First-principles data

With r²SCAN, we obtain for K2BaBe2H8 [No. 166] an effective mass of electrons of 0.64 m0.

Calculations on AgPS2 [C2/c] with r²SCAN yield a mean atomic volume of 22 Å³ per atom.

With r²SCAN with spin–orbit coupling, we obtain for SnGe2O6 [No. 15] an energy separation of the spin-split valence bands of 0.00 meV, a valence-band spin-splitting coefficient α of 0.00 eV Å, a spin-orbit-induced spin splitting in the conduction band of 0.00 meV and a spin-splitting strength α in the conduction band of 0.00 eV Å.

With r²SCAN, we obtain for Ta2PtGa3 [No. 194] a mean Bader atomic volume of tantalum of 16.4 Å³, a mean Bader atomic volume of platinum of 20.3 Å³ and a mean Bader atomic volume of gallium of 13.0 Å³.